DFT results

Compound; Space group; System; Method; Mean outward shift of the defect site's first shell of neighbours [Å]; Largest shift of a host atom [Å]
ZnCd2SSe2; Pm; neutral Cd monovacancy (site 1 of 4), 48-atom simulation cell; r²SCAN; -0.163; 0.285
Ti2CSb; R-3m; neutral Ti vacancy, 28-atom cell; r²SCAN; 0.117; 0.120
In3Sc2YN6; P4/mmm; neutral N monovacancy (next to 6 In), 48-atom simulation cell; r²SCAN; 0.030; 0.042
Ba2AuO2I; R-3m; neutral Au vacancy, 24-atom cell; r²SCAN; 0.188; 0.188
CuAuPt4; P4/mmm; neutral Au monovacancy, 24-atom simulation cell; r²SCAN; -0.037; 0.059
YPd5Si; P4/mmm; neutral Si vacancy, 28-atom cell; r²SCAN; -0.024; 0.029
WV6Ge; Pm-3; neutral W monovacancy, 32-atom simulation cell; r²SCAN; -0.019; 0.041
VNb4C2N3; P3m1; neutral N monovacancy (site 3 of 3), 40-atom simulation cell; r²SCAN; 0.050; 0.103